First-principles data

Within GGA-PBEsol, CrTi2Zr2N5 (space group Immm, No. 71) is found to have an electronic density of states near the Fermi level (within about 0.2 eV) of 0.392 states/eV per atom, a spin polarisation in the vicinity of the Fermi level of 5.54 % and a maximum site-projected spin moment of 2.237 μB.

a (001)-oriented Au2Nb3 surface (space group I4/mmm, No. 139) (22.7 Å thick) was studied in DFT-LDA, where its electronic density of states near the Fermi level (within about 0.2 eV) equals 0.775 states/eV per atom.